First-principles data

Q: What does r2SCAN meta-GGA give for a Zn atom (bonded to 5 O; 3.76 Å from the defect) at an O vacancy with one H 2.6 Å away (charge -1; as H on metal; the missing O was bonded to 4 Zn; the metals nearest to the vacant site are Zn at 1.5 Å, Zn at 1.6 Å, Zn at 1.8 Å, Zn at 2.1 Å and Zn at 3.5 Å) in amorphous gallium zinc oxide with an atomic Ga:Zn ratio of 1:2 (remark: not checked against measurements; a learned potential made the glass; metals trap two of the electrons, and in HSE06 such forms are almost never as stable as charge +1; without the cell's charged background, about 0.2 eV higher per unit of positive charge; with the core hole its sign may differ)?
A: The initial-state Zn 1s core-level shift (CLS) from the mean Zn binding energy in the defect-free film is -0.52 eV and the initial-state Zn 1s core-level binding energy shift relative to the same atom in the defect-free structure is 0.06 eV.

Task: estimate the r2SCAN meta-GGA result for a Ga atom (bonded to 4 O; 2.53 Å from the defect) at interstitial H (charge -1; as a hydroxyl; nearest metals Ga at 2.2 Å, Ga at 2.5 Å, Zn at 2.6 Å, Zn at 2.6 Å and Zn at 2.9 Å) in amorphous gallium zinc oxide with an atomic Ga:Zn ratio of 1:5 (remark: such values missed their lab check; a learned potential made the glass; it may ionize in a larger cell; metals trap two of the electrons, and in HSE06 such forms are almost never as stable as charge +1).
Answer: C_Q (e²qQ/h) of ⁷¹Ga -18.4 MHz and asymmetry η_Q of the quadrupole coupling tensor 0.35

Q: What does HSE06 hybrid DFT give for the B-H pair (B(Mg)–H(i)) in magnesium oxide (MgO) (charge +1, spin 1/2, about Cs symmetry, nucleus: O with 1 B at 1.51 Å and 5 Mg at 2.10 to 2.38 Å, 1.51 Å from the atom with the most spin, mean of 2 alike) (remark: this charge is never the stable one)?
A: The ¹⁷O A-tensor eigenvalue of smallest magnitude is -32.6 MHz, the intermediate-magnitude principal value of the ¹⁷O hyperfine tensor is -32.8 MHz, the principal component of A(¹⁷O) with the largest absolute value is -60.8 MHz and the core spin-polarisation contribution to A_iso(¹⁷O) is 6.38 MHz.

Q: What does r2SCAN meta-GGA give for the metal atom (of those within 4 Å) whose 1s level changes most at interstitial H (charge +1) in amorphous indium zinc oxide with an atomic In:Zn ratio of 5:1 (remark: such values missed their lab check, which had only other elements; a learned potential made the glass; some sites include a lasting rearrangement of the glass)?
A: The mean abs(C_Q) of ¹¹⁵In over 21 sites where the atom is In is 212 MHz, the min. absolute ¹¹⁵In QCC (C_Q, 21 In sites) is 71 MHz, the largest absolute ¹¹⁵In quadrupole coupling constant C_Q among 21 sites where the atom is In is 326 MHz, the 1σ width of the distribution of indium-115 quadrupolar coupling (C_Q) magnitudes over 21 In sites is 80 MHz, the absolute value of C_Q(¹¹⁵In), averaged over the 3 sites with 4-fold oxygen coordination is 231 MHz and the absolute value of C_Q(¹¹⁵In), averaged over the 11 sites with 5-fold oxygen coordination is 253 MHz.

Q: What does HSE06-D3(BJ)//r²SCAN+rVV10 give for the ligand transfer F* + AlCl(CH3)2 → CH3* + AlFCl(CH3), which hands CH3 to a top Hf atom (originally bonded to 5 F and 3 O) on fluorinated (-111)-oriented slab of monoclinic HfO2 with 18.3 × 10¹⁴ fluorine atoms per cm² (1.31 nm² cell) (remark: not checked against measurements; other bonds change too; the starting site has a lower form; the surface is metastable, as it has a lower form)?
A: The ΔE from the most strongly bound state found to the isolated products is 2.17 eV.

Task: estimate the HISS result for a Ti vacancy defect in anatase TiO2 (net spin 1 μB at charge -3 and 0 μB at charge -4) (remark: one charge is never the lowest (negative U)).
Answer: ΔQ (-3/-4) 2.48 amu^½ Å and maximum atomic displacement between charge states -3 and -4 0.21 Å

Task: estimate the r2SCAN meta-GGA result for an interfacial In dangling bond backed by two P and one O, with Cl added, in HfO2 on In-terminated InP(001) (1.0 Å into the InP from interface 2, the lower cation-terminated (001) face of InP against HfO2) (remark: one site in one model; the carrier is trapped on other atoms nearby; the site was built around H, so may be tight; a lower structure may be missing; the passivant also bonds to other atoms; not checked against measurements).
Answer: E_b(Cl) at constant q = 0 (vs. free Cl atom, E_b > 0 means bound) 3.76 eV

Q: What does rev-vdW-DF2 give for CH3C(CH)(CH2)NH2 adsorbed on Pt(111) (remark: this method missed its lab check)?
A: The ΔE_f (vs. CH4(g), NH3(g), H2(g)) is 2.69 eV.

Q: What does r²SCAN+rVV10 give for Pb adatom on free-standing 1H-MoSe2 monolayer with a MoSe_3 vacancy cut from the upper face, one Mo removed with three of its Se neighbours (at the transition state for passing through)?
A: The distortion energy of the sheet is 2.23 eV.

Q: What does r2SCAN meta-GGA give for an O atom (bonded to 1 In and 3 Zn; 3.93 Å from the defect) at an O vacancy holding two H (charge 0; as two H on metals; the missing O was bonded to 2 Ga and 1 Zn; nearest metals Ga at 1.8 Å, Ga at 1.9 Å, Zn at 2.5 Å, Ga at 2.6 Å and Zn at 3.2 Å) in amorphous In-Ga-Zn oxide (In:Ga:Zn = 1:3:6) (remark: such values missed their lab check; a learned potential made the glass)?
A: The nuclear quadrupole coupling constant C_Q of ¹⁷O is -2.58 MHz and the asymmetry η_Q of the quadrupole coupling tensor is 0.24.

Q: What does r²SCAN with semicore states give for an In atom (bonded to 4 O at 2.05 to 2.14 Å) in amorphous In-Ga-Zn oxide (In:Ga:Zn = 2:3:1) (defect-free, quenched sample 3) (remark: such values missed their lab check, which had only other elements; a learned potential made the glass; the sign means little, as η is near 1)?
A: The C_Q(¹¹⁵In) is -293 MHz.

Q: What does rev-vdW-DF2 give for CH3CH2CH2N(CH3)CH3(ads) → CH3CHCH2N(CH3)CH3(ads) + H(ads) on Al/Cu-terminated θ-CuAl2(101) (remark: not checked against measurements)?
A: The surface reaction energy ΔE, each adsorbate in its own cell is 0.45 eV.

Q: What does optB88-vdW//rev-vdW-DF2 give for the H-elimination step cyclo[CH2CH2CH2CH2CH2]* → cyclo[CH2CH2CH2CH2CH]* + H* on an Rh(100) slab (remark: not checked against measurements)?
A: The surface reaction energy ΔE, each adsorbate in its own cell is -0.02 eV.

Q: What does r2SCAN meta-GGA give for an O vacancy with added F near the interface of SiO2 on the polar faces of 4H-SiC (model 3) (0.8 Å into the amorphous SiO2 from interface 1, the Si face, (0001), of 4H-SiC against SiO2) (remark: one site in one model; the passivant doesn't stay bonded at the defect; not checked against measurements)?
A: The passivation energy E_pass vs. F2 molecules at E_F = E_v + E_g/2 of 4H-SiC (exothermic if negative) is -3.78 eV and the reaction energy for defect + HF → passivated defect + 1/2 H2 (negative if exothermic), Fermi level at midgap of 4H-SiC is -0.96 eV.

Q: What does rev-vdW-DF2 give for gaseous Rh(cod)(C5H5) (from the crystal with space group P21/c, 4 formula units per primitive cell, hypothetical packing copied from the Co analogue)?
A: The lowest vibrational frequency in the harmonic approximation is 7 cm⁻¹.

Task: estimate the HSE06-D3//r²SCAN+rVV10 result for BCl3 on β-Si3N4(0001) terminated by 6.0 Si-H plus 6.0 NH per nm² (coverage 0.67 per nm², intact) (remark: not checked against measurements).
Answer: ΔE_ads (negative means binding) -0.68 eV